DFT results

Task: estimate the AM05 result for scandium at the copper position (Sc_{Cu}) (site 1 of 2) in kesterite Cu2ZnGeS4 (1 of 8 replaced) (remark: doubtful).
Answer: net spin moment of the cell 0.421 μB and largest spin moment on one atom 0.141 μB

Q: What does rVV10 give for Ti substituting for W (site 2 of 2) in WMoS3Se (P-6m2) (1 in 6) (remark: doubtful)?
A: The net spin moment of the cell is 0.241 μB and the largest spin moment on one atom is 0.063 μB.

Task: estimate the DFT (PBEsol) result for rhodium at the zinc position (Rh_{Zn}) (site 2 of 3) in 6H-ZnS (1 of 18 replaced).
Answer: net spin moment of the cell 2.999 μB and largest spin moment on one atom 1.572 μB

Task: estimate the HSE03 result for selenium at the nickel position (Se_{Ni}) in nickel aluminum oxide (NiAl2O4) (I41/amd, tetragonal) (1 of 4 replaced).
Answer: net spin moment of the cell 6 μB and largest spin moment on one atom 1.739 μB